Simulation summary

r²SCANh run on Ag₇CuP₈N₁₆ in P-4 finished: net spin moment = 0.00 μB per atom
r²SCAN run on YHf₄Ta₄N₁₀ (yttrium hafnium tantalum nitride) in P2/m finished: net spin moment = 0.00 μB per atom
r²SCAN+rVV10 run on Na-Ir-Ga-Al compound NaIr₃GaAl₂ in P4/nmm finished: net spin moment = 0.00 μB per atom
r²SCAN run on MgAl₆GeP₈ in Pm finished: net spin moment = 0.00 μB per atom
r²SCAN+U run on BeAl2O4 in Pnma finished: net spin moment = 0.00 μB per atom
r²SCAN+rVV10 run on weberite-type Gd₃NbO₇ in Cmcm (remark: the magnetic order is undecided) finished: net spin moment = 0.00 μB per atom
r²SCAN+rVV10 run on LiRuGaSn in F-43m finished: net spin moment = 0.00 μB per atom
r²SCAN run on Au₅Ir₃Te₆ (gold iridium telluride) in Cmcm finished: net spin moment = 0.00 μB per atom